{"formula": "Pd8AsS2", "sg": "#12", "xc": "r²SCAN", "σ_abs/V for a small spherical nanoparticle in water at λ = 400–700 nm [μm²/μm³]": 17, "σ_abs/V for a small spherical nanoparticle in water at λ = 700–1350 nm [μm²/μm³]": 5.4}
{"formula": "Ba2Pt6AlGe", "sg": "#12", "xc": "r²SCAN", "σ_abs/V for a small spherical nanoparticle in water at λ = 400–700 nm [μm²/μm³]": 14, "σ_abs/V for a small spherical nanoparticle in water at λ = 700–1350 nm [μm²/μm³]": 5.6}
{"formula": "Zr5AgSn3", "sg": "P63/mcm", "xc": "r²SCAN", "σ_abs/V for a small spherical nanoparticle in water at λ = 400–700 nm [μm²/μm³]": 16, "σ_abs/V for a small spherical nanoparticle in water at λ = 700–1350 nm [μm²/μm³]": 5.5}
{"formula": "Sr3Rh4As4", "sg": "I-43m", "xc": "r²SCAN", "σ_abs/V for a small spherical nanoparticle in water at λ = 400–700 nm [μm²/μm³]": 21, "σ_abs/V for a small spherical nanoparticle in water at λ = 700–1350 nm [μm²/μm³]": 6.6}
{"formula": "ZrAs2Se", "sg": "#99", "xc": "r2SCAN+rVV10", "σ_abs/V for a small spherical nanoparticle in water at λ = 400–700 nm [μm²/μm³]": 13, "σ_abs/V for a small spherical nanoparticle in water at λ = 700–1350 nm [μm²/μm³]": 4.1}
{"formula": "Sc2MnIn", "sg": "P4/mmm", "xc": "r²SCAN", "σ_abs/V for a small spherical nanoparticle in water at λ = 400–700 nm [μm²/μm³]": 17, "σ_abs/V for a small spherical nanoparticle in water at λ = 700–1350 nm [μm²/μm³]": 8.4}
{"formula": "Ba2Zn5In", "sg": "#63", "xc": "r²SCAN", "σ_abs/V for a small spherical nanoparticle in water at λ = 400–700 nm [μm²/μm³]": 24, "σ_abs/V for a small spherical nanoparticle in water at λ = 700–1350 nm [μm²/μm³]": 4.8}
{"formula": "Sc3Pt2Ga9", "sg": "#71", "xc": "r²SCAN", "σ_abs/V for a small spherical nanoparticle in water at λ = 400–700 nm [μm²/μm³]": 11, "σ_abs/V for a small spherical nanoparticle in water at λ = 700–1350 nm [μm²/μm³]": 4.1}
{"formula": "Sr2Al3Ge4", "sg": "#64", "xc": "r²SCAN", "σ_abs/V for a small spherical nanoparticle in water at λ = 400–700 nm [μm²/μm³]": 11, "σ_abs/V for a small spherical nanoparticle in water at λ = 700–1350 nm [μm²/μm³]": 3.9}
{"formula": "V5Si", "sg": "#65", "xc": "r²SCAN", "σ_abs/V for a small spherical nanoparticle in water at λ = 400–700 nm [μm²/μm³]": 9.6, "σ_abs/V for a small spherical nanoparticle in water at λ = 700–1350 nm [μm²/μm³]": 4.7}
{"formula": "Ca2RuGe2", "sg": "#12", "xc": "r²SCAN", "σ_abs/V for a small spherical nanoparticle in water at λ = 400–700 nm [μm²/μm³]": 17, "σ_abs/V for a small spherical nanoparticle in water at λ = 700–1350 nm [μm²/μm³]": 7.1}
{"formula": "Ca2Pd4Al3", "sg": "#64", "xc": "r²SCAN", "σ_abs/V for a small spherical nanoparticle in water at λ = 400–700 nm [μm²/μm³]": 27, "σ_abs/V for a small spherical nanoparticle in water at λ = 700–1350 nm [μm²/μm³]": 4.7}
{"formula": "YPdAs2", "sg": "#139", "xc": "r²SCAN", "σ_abs/V for a small spherical nanoparticle in water at λ = 400–700 nm [μm²/μm³]": 19, "σ_abs/V for a small spherical nanoparticle in water at λ = 700–1350 nm [μm²/μm³]": 5.7}
{"formula": "ScHf2Pt3", "sg": "Pmmn", "xc": "r²SCAN", "σ_abs/V for a small spherical nanoparticle in water at λ = 400–700 nm [μm²/μm³]": 24, "σ_abs/V for a small spherical nanoparticle in water at λ = 700–1350 nm [μm²/μm³]": 6.8}
{"formula": "Sc3Au2Zn", "sg": "P4/mmm", "xc": "r²SCAN", "σ_abs/V for a small spherical nanoparticle in water at λ = 400–700 nm [μm²/μm³]": 23, "σ_abs/V for a small spherical nanoparticle in water at λ = 700–1350 nm [μm²/μm³]": 9.1}
{"formula": "Y2Ir2Ga", "sg": "#15", "xc": "r²SCAN", "σ_abs/V for a small spherical nanoparticle in water at λ = 400–700 nm [μm²/μm³]": 15, "σ_abs/V for a small spherical nanoparticle in water at λ = 700–1350 nm [μm²/μm³]": 5.5}